cubic In3CaF8 in Pm-3m was studied in r2SCAN+rVV10, where its spin polarization of the current (negative for minority spin) equals 0.00 %, its square root of the Fermi-surface average of v_F² equals 3.03 10⁵ m/s, its lowest intraband plasma frequency over all polarization directions equals 2.52 eV, its ρ0λ equals 25.1 10⁻¹⁶ Ω m², its resistivity times electron mean free path along the axis where the product is smallest equals 25.1 10⁻¹⁶ Ω m² and its (ρλ)_max (worst axis) equals 25.1 10⁻¹⁶ Ω m².
Within r2SCAN, Sc3TiN4 in Pm-3m is found to have a spin polarization of the current (negative for minority spin) of 0.00 %, a lowest intraband plasma frequency over all polarization directions of 4.40 eV, an intraband plasma frequency maximised over crystal directions of 4.40 eV, a ρ0λ of 17.8 10⁻¹⁶ Ω m², a resistivity times electron mean free path along the axis where the product is smallest of 17.8 10⁻¹⁶ Ω m² and a (ρλ)_max (worst axis) of 17.8 10⁻¹⁶ Ω m².
Within r2SCAN, Tm5S7 in C2/m is found to have a spin polarization of the current (negative for minority spin) of 0.00 %, a lowest intraband plasma frequency over all polarization directions of 0.97 eV, an intraband plasma frequency maximised over crystal directions of 3.44 eV, a ρ0λ of 61.7 10⁻¹⁶ Ω m², a resistivity times electron mean free path along the axis where the product is smallest of 27.6 10⁻¹⁶ Ω m² and a (ρλ)_max (worst axis) of 295.7 10⁻¹⁶ Ω m².
hexagonal V3C2P in P63/mmc was studied in r2SCAN, where its spin polarization of the current (negative for minority spin) equals 0.00 %, its lowest intraband plasma frequency over all polarization directions equals 4.33 eV, its intraband plasma frequency maximised over crystal directions equals 4.75 eV, its ρ0λ equals 9.1 10⁻¹⁶ Ω m², its resistivity times electron mean free path along the axis where the product is smallest equals 8.6 10⁻¹⁶ Ω m² and its (ρλ)_max (worst axis) equals 9.4 10⁻¹⁶ Ω m².
Within r2SCAN, Lu2Y in P6/mmm is found to have a spin polarization of the current (negative for minority spin) of 0.00 %, a lowest intraband plasma frequency over all polarization directions of 1.69 eV, an intraband plasma frequency maximised over crystal directions of 2.09 eV, a ρ0λ of 30.5 10⁻¹⁶ Ω m², a resistivity times electron mean free path along the axis where the product is smallest of 26.4 10⁻¹⁶ Ω m² and a (ρλ)_max (worst axis) of 33.1 10⁻¹⁶ Ω m².
Mg4NiSb in Cmce was studied in r2SCAN, where its spin polarization of the current (negative for minority spin) equals 0.00 %, its lowest intraband plasma frequency over all polarization directions equals 2.45 eV, its intraband plasma frequency maximised over crystal directions equals 4.80 eV, its ρ0λ equals 17.5 10⁻¹⁶ Ω m², its resistivity times electron mean free path along the axis where the product is smallest equals 13.3 10⁻¹⁶ Ω m² and its (ρλ)_max (worst axis) equals 47.4 10⁻¹⁶ Ω m².
tetragonal Zn2HgAu2 in I4/mmm was studied in r2SCAN+rVV10, where its spin polarization of the current (negative for minority spin) equals 0.00 %, its square root of the Fermi-surface average of v_F² equals 12.86 10⁵ m/s, its lowest intraband plasma frequency over all polarization directions equals 7.22 eV, its ρ0λ equals 9.2 10⁻¹⁶ Ω m², its resistivity times electron mean free path along the axis where the product is smallest equals 8.2 10⁻¹⁶ Ω m² and its (ρλ)_max (worst axis) equals 12.3 10⁻¹⁶ Ω m².
Within r2SCAN, ReIr in Pmma is found to have a spin polarization of the current (negative for minority spin) of 0.00 %, a lowest intraband plasma frequency over all polarization directions of 4.58 eV, an intraband plasma frequency maximised over crystal directions of 6.73 eV, a ρ0λ of 9.6 10⁻¹⁶ Ω m², a resistivity times electron mean free path along the axis where the product is smallest of 8.0 10⁻¹⁶ Ω m² and a (ρλ)_max (worst axis) of 16.3 10⁻¹⁶ Ω m².
Within r2SCAN, tetragonal Zr5N4 in I4/m is found to have a spin polarization of the current (negative for minority spin) of 0.00 %, a lowest intraband plasma frequency over all polarization directions of 3.39 eV, an intraband plasma frequency maximised over crystal directions of 4.25 eV, a ρ0λ of 13.6 10⁻¹⁶ Ω m², a resistivity times electron mean free path along the axis where the product is smallest of 12.3 10⁻¹⁶ Ω m² and a (ρλ)_max (worst axis) of 17.4 10⁻¹⁶ Ω m².
tetragonal Nb4InO6 in P4/mmm was studied in r2SCAN, where its spin polarization of the current (negative for minority spin) equals 0.00 %, its lowest intraband plasma frequency over all polarization directions equals 3.35 eV, its intraband plasma frequency maximised over crystal directions equals 3.37 eV, its ρ0λ equals 20.6 10⁻¹⁶ Ω m², its resistivity times electron mean free path along the axis where the product is smallest equals 20.0 10⁻¹⁶ Ω m² and its (ρλ)_max (worst axis) equals 20.9 10⁻¹⁶ Ω m².
Within r2SCAN, TiTa3C4 in Pm-3m is found to have a spin polarization of the current (negative for minority spin) of 0.00 %, a lowest intraband plasma frequency over all polarization directions of 7.21 eV, an intraband plasma frequency maximised over crystal directions of 7.21 eV, a ρ0λ of 8.3 10⁻¹⁶ Ω m², a resistivity times electron mean free path along the axis where the product is smallest of 8.3 10⁻¹⁶ Ω m² and a (ρλ)_max (worst axis) of 8.3 10⁻¹⁶ Ω m².
Within r2SCAN, hexagonal ZrSc in P-6m2 is found to have a spin polarization of the current (negative for minority spin) of -22 %, a lowest intraband plasma frequency over all polarization directions of 3.20 eV, an intraband plasma frequency maximised over crystal directions of 3.38 eV, a ρ0λ of 14.0 10⁻¹⁶ Ω m², a resistivity times electron mean free path along the axis where the product is smallest of 13.7 10⁻¹⁶ Ω m² and a (ρλ)_max (worst axis) of 14.5 10⁻¹⁶ Ω m².
Na2SrN6 in Immm was studied in r2SCAN, where its spin polarization of the current (negative for minority spin) equals -10 %, its lowest intraband plasma frequency over all polarization directions equals 1.98 eV, its intraband plasma frequency maximised over crystal directions equals 3.31 eV, its ρ0λ equals 24.2 10⁻¹⁶ Ω m², its resistivity times electron mean free path along the axis where the product is smallest equals 16.0 10⁻¹⁶ Ω m² and its (ρλ)_max (worst axis) equals 42.7 10⁻¹⁶ Ω m².
cubic Al17Cu12 in I-43m was studied in r2SCAN, where its spin polarization of the current (negative for minority spin) equals 0.00 %, its lowest intraband plasma frequency over all polarization directions equals 5.46 eV, its intraband plasma frequency maximised over crystal directions equals 5.46 eV, its ρ0λ equals 12.9 10⁻¹⁶ Ω m², its resistivity times electron mean free path along the axis where the product is smallest equals 12.9 10⁻¹⁶ Ω m² and its (ρλ)_max (worst axis) equals 12.9 10⁻¹⁶ Ω m².
Within r2SCAN+rVV10, rhombohedral Nb7O12F9 in R3 is found to have a spin polarization of the current (negative for minority spin) of 0.00 %, a square root of the Fermi-surface average of v_F² of 1.82 10⁵ m/s, a lowest intraband plasma frequency over all polarization directions of 1.17 eV, a ρ0λ of 65.7 10⁻¹⁶ Ω m², a resistivity times electron mean free path along the axis where the product is smallest of 57.2 10⁻¹⁶ Ω m² and a (ρλ)_max (worst axis) of 71.0 10⁻¹⁶ Ω m².
tetragonal indium bismuthide (InBi) in P4/nmm was studied in r2SCAN+rVV10, where its spin polarization of the current (negative for minority spin) equals 0.00 %, its square root of the Fermi-surface average of v_F² equals 7.94 10⁵ m/s, its lowest intraband plasma frequency over all polarization directions equals 2.93 eV, its ρ0λ equals 32.4 10⁻¹⁶ Ω m², its resistivity times electron mean free path along the axis where the product is smallest equals 29.3 10⁻¹⁶ Ω m² and its (ρλ)_max (worst axis) equals 40.8 10⁻¹⁶ Ω m².
CsHg2F6 in Fm-3m was studied in r2SCAN, where its spin polarization of the current (negative for minority spin) equals 0.00 %, its lowest intraband plasma frequency over all polarization directions equals 2.82 eV, its intraband plasma frequency maximised over crystal directions equals 2.82 eV, its ρ0λ equals 29.4 10⁻¹⁶ Ω m², its resistivity times electron mean free path along the axis where the product is smallest equals 29.4 10⁻¹⁶ Ω m² and its (ρλ)_max (worst axis) equals 29.4 10⁻¹⁶ Ω m².
Within r2SCAN, cubic TaHgBa2O6 in Fm-3m is found to have a spin polarization of the current (negative for minority spin) of 0.00 %, a lowest intraband plasma frequency over all polarization directions of 3.33 eV, an intraband plasma frequency maximised over crystal directions of 3.33 eV, a ρ0λ of 20.8 10⁻¹⁶ Ω m², a resistivity times electron mean free path along the axis where the product is smallest of 20.8 10⁻¹⁶ Ω m² and a (ρλ)_max (worst axis) of 20.8 10⁻¹⁶ Ω m².
cubic tricopper antimonide (Cu3Sb) in Fm-3m was studied in r2SCAN, where its spin polarization of the current (negative for minority spin) equals 0.00 %, its lowest intraband plasma frequency over all polarization directions equals 4.79 eV, its intraband plasma frequency maximised over crystal directions equals 4.79 eV, its ρ0λ equals 16.7 10⁻¹⁶ Ω m², its resistivity times electron mean free path along the axis where the product is smallest equals 16.7 10⁻¹⁶ Ω m² and its (ρλ)_max (worst axis) equals 16.7 10⁻¹⁶ Ω m².
hexagonal GaY3N2 in P63/mmc was studied in r2SCAN, where its spin polarization of the current (negative for minority spin) equals 0.00 %, its lowest intraband plasma frequency over all polarization directions equals 1.14 eV, its intraband plasma frequency maximised over crystal directions equals 4.44 eV, its ρ0λ equals 19.9 10⁻¹⁶ Ω m², its resistivity times electron mean free path along the axis where the product is smallest equals 13.9 10⁻¹⁶ Ω m² and its (ρλ)_max (worst axis) equals 151.9 10⁻¹⁶ Ω m².
Within r2SCAN, MgHg3 in Pm-3m is found to have a spin polarization of the current (negative for minority spin) of 0.00 %, a lowest intraband plasma frequency over all polarization directions of 8.08 eV, an intraband plasma frequency maximised over crystal directions of 8.08 eV, a ρ0λ of 10.1 10⁻¹⁶ Ω m², a resistivity times electron mean free path along the axis where the product is smallest of 10.1 10⁻¹⁶ Ω m² and a (ρλ)_max (worst axis) of 10.1 10⁻¹⁶ Ω m².
Within r2SCAN, monoclinic Tm11S14 in C2/m is found to have a spin polarization of the current (negative for minority spin) of 0.00 %, a lowest intraband plasma frequency over all polarization directions of 0.85 eV, an intraband plasma frequency maximised over crystal directions of 3.76 eV, a ρ0λ of 33.4 10⁻¹⁶ Ω m², a resistivity times electron mean free path along the axis where the product is smallest of 19.7 10⁻¹⁶ Ω m² and a (ρλ)_max (worst axis) of 221.4 10⁻¹⁶ Ω m².
Within r2SCAN, orthorhombic WTa in Imma is found to have a spin polarization of the current (negative for minority spin) of 0.00 %, a lowest intraband plasma frequency over all polarization directions of 5.43 eV, an intraband plasma frequency maximised over crystal directions of 7.17 eV, a ρ0λ of 8.2 10⁻¹⁶ Ω m², a resistivity times electron mean free path along the axis where the product is smallest of 6.8 10⁻¹⁶ Ω m² and a (ρλ)_max (worst axis) of 11.0 10⁻¹⁶ Ω m².
Within r2SCAN, TlIn2S4 in Fd-3m is found to have a spin polarization of the current (negative for minority spin) of 0.00 %, a lowest intraband plasma frequency over all polarization directions of 2.54 eV, an intraband plasma frequency maximised over crystal directions of 2.54 eV, a ρ0λ of 35.6 10⁻¹⁶ Ω m², a resistivity times electron mean free path along the axis where the product is smallest of 35.6 10⁻¹⁶ Ω m² and a (ρλ)_max (worst axis) of 35.6 10⁻¹⁶ Ω m².
Within r2SCAN, Ta4Be2C5 in P-3m1 is found to have a spin polarization of the current (negative for minority spin) of 0.00 %, a lowest intraband plasma frequency over all polarization directions of 1.80 eV, an intraband plasma frequency maximised over crystal directions of 5.59 eV, a ρ0λ of 15.3 10⁻¹⁶ Ω m², a resistivity times electron mean free path along the axis where the product is smallest of 11.0 10⁻¹⁶ Ω m² and a (ρλ)_max (worst axis) of 66.0 10⁻¹⁶ Ω m².
V3ZnC2 in P63/mmc was studied in r2SCAN, where its spin polarization of the current (negative for minority spin) equals 0.00 %, its lowest intraband plasma frequency over all polarization directions equals 1.80 eV, its intraband plasma frequency maximised over crystal directions equals 2.84 eV, its ρ0λ equals 19.3 10⁻¹⁶ Ω m², its resistivity times electron mean free path along the axis where the product is smallest equals 15.7 10⁻¹⁶ Ω m² and its (ρλ)_max (worst axis) equals 35.3 10⁻¹⁶ Ω m².
orthorhombic Sc3Y in Cmcm was studied in r2SCAN, where its spin polarization of the current (negative for minority spin) equals 0.00 %, its lowest intraband plasma frequency over all polarization directions equals 0.62 eV, its intraband plasma frequency maximised over crystal directions equals 2.07 eV, its ρ0λ equals 50.6 10⁻¹⁶ Ω m², its resistivity times electron mean free path along the axis where the product is smallest equals 26.9 10⁻¹⁶ Ω m² and its (ρλ)_max (worst axis) equals 209.9 10⁻¹⁶ Ω m².
Within r2SCAN, monoclinic NbTiCa2O6 in P21/c is found to have a spin polarization of the current (negative for minority spin) of 0.00 %, a lowest intraband plasma frequency over all polarization directions of 3.07 eV, an intraband plasma frequency maximised over crystal directions of 3.30 eV, a ρ0λ of 20.1 10⁻¹⁶ Ω m², a resistivity times electron mean free path along the axis where the product is smallest of 18.8 10⁻¹⁶ Ω m² and a (ρλ)_max (worst axis) of 21.4 10⁻¹⁶ Ω m².
Within r2SCAN, hexagonal Zn3Ag in P-6m2 is found to have a spin polarization of the current (negative for minority spin) of 0.00 %, a lowest intraband plasma frequency over all polarization directions of 7.79 eV, an intraband plasma frequency maximised over crystal directions of 8.30 eV, a ρ0λ of 10.5 10⁻¹⁶ Ω m², a resistivity times electron mean free path along the axis where the product is smallest of 10.3 10⁻¹⁶ Ω m² and a (ρλ)_max (worst axis) of 11.0 10⁻¹⁶ Ω m².
orthorhombic AlGe2 in Pmma was studied in r2SCAN, where its spin polarization of the current (negative for minority spin) equals 0.00 %, its lowest intraband plasma frequency over all polarization directions equals 0.28 eV, its intraband plasma frequency maximised over crystal directions equals 5.15 eV, its ρ0λ equals 29.6 10⁻¹⁶ Ω m², its resistivity times electron mean free path along the axis where the product is smallest equals 18.2 10⁻¹⁶ Ω m² and its square root of the Fermi-surface average of v_F² equals 8.55 10⁵ m/s.
Within r2SCAN, orthorhombic Ni5Te4 in Pmm2 is found to have a spin polarization of the current (negative for minority spin) of 0.00 %, a lowest intraband plasma frequency over all polarization directions of 2.23 eV, an intraband plasma frequency maximised over crystal directions of 3.69 eV, a ρ0λ of 20.7 10⁻¹⁶ Ω m², a resistivity times electron mean free path along the axis where the product is smallest of 13.5 10⁻¹⁶ Ω m² and a (ρλ)_max (worst axis) of 39.6 10⁻¹⁶ Ω m².
Within r2SCAN, tetragonal LuB3C in P4/mbm is found to have a spin polarization of the current (negative for minority spin) of 0.00 %, a lowest intraband plasma frequency over all polarization directions of 3.92 eV, an intraband plasma frequency maximised over crystal directions of 7.46 eV, a ρ0λ of 14.4 10⁻¹⁶ Ω m², a resistivity times electron mean free path along the axis where the product is smallest of 7.6 10⁻¹⁶ Ω m² and a (ρλ)_max (worst axis) of 25.8 10⁻¹⁶ Ω m².